TiCuY2O6 [P2_1/c] / r2SCAN+U / density: 5.59 g/cm³ / energy above competing phases: 36 meV/atom